DFT results

step H2* + F* → HF* + H* on Mo(110) with a preadsorbed F coverage of 10.7 nm⁻², in-plane cell area 1.12 nm²
functional: harmonic transition-state theory on rev-vdW-DF2
remark: this method missed its lab check on clean surfaces' barriers; an adsorbed state may be short-lived; the layer rearranges into a higher form than its reference, and a lower one may exist; the layer has a lower arrangement that the search missed
log10 of the forward rate constant in s⁻¹ (200 °C, per site at unit coverages): 2.4
log10 of the forward rate constant in s⁻¹ (300 °C, per site at unit coverages): 4.3
log10 of the forward rate constant in s⁻¹ (400 °C, per site at unit coverages): 5.5

surface reaction CH2C(O)CHCO_ads → CH2C(CH)O_ads + CO_ads over Ru(0001)
functional: harmonic transition-state theory on rev-vdW-DF2
remark: this method missed its lab check on barriers
log10 of the forward rate constant in s⁻¹ (200 °C): 4.6
log10 of the forward rate constant in s⁻¹ (300 °C): 6.2
log10 of the forward rate constant in s⁻¹ (400 °C): 7.4
log10 of the backward rate constant in s⁻¹ (300 °C, per site at unit coverages): 3.4

reaction Rh(acac)* → Rh* + acac* on Rh(111), acac: acetylacetonate
functional: harmonic transition-state theory on RPBE//rev-vdW-DF2
remark: the saddle has no imaginary mode on a rigid slab
log10 of the forward rate constant in s⁻¹ (200 °C): 3.1
log10 of the forward rate constant in s⁻¹ (300 °C): 4.7
log10 of the forward rate constant in s⁻¹ (400 °C): 5.8
log10 of the backward rate constant in s⁻¹ (300 °C, per site at unit coverages): 10.1